DFT results

compound; system; functional; remark; result
gaseous PdF2; name: palladium difluoride; ωB97M-V//ωB97X-D3(BJ); a ground state's spin is unsure; "contribution of palladium 4d atomic orbitals to the molecular orbital that loses an electron on vertical ionization 57 %; contribution of fluorine 2p atomic orbitals to the molecular orbital that loses an electron on vertical ionization 42 %; rms radius of the orbital vacated by ionization without geometry relaxation 1.4 angstrom"
gaseous Pd(PMe3); name: (trimethylphosphine)palladium; ωB97M-V//ωB97X-D3(BJ); -; "contribution of palladium 4d atomic orbitals to the molecular orbital that loses an electron on vertical ionization 55 %; contribution of phosphorus 3p atomic orbitals to the molecular orbital that loses an electron on vertical ionization 23 %; contribution of palladium 5s atomic orbitals to the molecular orbital that loses an electron on vertical ionization 9 %; vacated-MO fraction outside the free atoms' occupied AO shells (vertical ionization) 6 %; rms radius of the orbital vacated by ionization without geometry relaxation 1.6 angstrom"
gaseous PdS; name: palladium monosulfide; ωB97M-V//ωB97X-D3(BJ); -; "contribution of palladium 4d atomic orbitals to the molecular orbital that loses an electron on vertical ionization 49 %; contribution of sulfur 3p atomic orbitals to the molecular orbital that loses an electron on vertical ionization 37 %; contribution of palladium 5s atomic orbitals to the molecular orbital that loses an electron on vertical ionization 7 %; vacated-MO fraction outside the free atoms' occupied AO shells (vertical ionization) 7 %; rms radius of the orbital vacated by ionization without geometry relaxation 1.6 angstrom"